Calculated properties

PBEsol gives Ru5Pt2Si2Ge2 (P3m1) a ρ of 11.35 g/cm3, a mean NN distance of 2.475 Å, a lattice parameter a of 4.079 Å, a unit-cell edge length c of 11.14 Å and a mean distance between the Pt site and its first-shell neighbors of 2.793 Å.

As measured, Mo2B (I4/mcm) has a density of 9.26 g/cm³ (tetragonal) and a = 5.543 Å (tetragonal). r2SCAN gives tetragonal dimolybdenum boride a ρ of 9.210 g/cm3, a mean NN distance of 2.378 Å, a lattice parameter a of 5.545 Å, a unit-cell edge length c of 4.755 Å and a mean Mo-site bond distance (CN = 15) of 2.755 Å.

r2SCAN predicts that PtHg8 (I4/mmm) has a ρ of 14.79 g/cm3, a mean NN distance of 3.064 Å, a lattice parameter a of 9.721 Å, a unit-cell edge length c of 4.276 Å and a mean Hg-site bond distance (CN = 12) of 3.182 Å.

r2SCAN gives PbZn7S7Se (P3m1) a ρ of 4.725 g/cm3, a mean NN distance of 2.375 Å, a lattice parameter a of 3.846 Å, a unit-cell edge length c of 26.56 Å and a mean Pb-site bond distance (CN = 4) of 2.877 Å.

PBEsol gives ZrHfPd2Si4 (Pm) a ρ of 7.779 g/cm3, a mean NN distance of 2.500 Å, a lattice parameter a of 4.919 Å, a unit cell dimension b of 3.731 Å, a unit-cell edge length c of 6.920 Å and a lattice angle β of the conventional cell of 90.19 deg.

HSE06 predicts that Li2Ba2AsBi (P-6m2) has a ρ of 5.260 g/cm3, a mean NN distance of 3.019 Å, a lattice parameter a of 4.805 Å, a unit-cell edge length c of 9.039 Å and a mean As-site bond distance (CN = 3) of 2.774 Å.

r2SCAN gives YPd2Sn2 (I4/mmm) a ρ of 8.144 g/cm3, a mean NN distance of 2.789 Å, a lattice parameter a of 4.501 Å, a unit-cell edge length c of 10.85 Å and a mean Sn-site bond distance (CN = 5) of 2.645 Å.

PBEsol predicts that Rh2CoBi (I4/mmm) has a ρ of 13.06 g/cm3, a mean NN distance of 2.741 Å, a lattice parameter a of 4.021 Å, a unit-cell edge length c of 7.454 Å and a mean Bi-site bond distance (CN = 12) of 2.775 Å.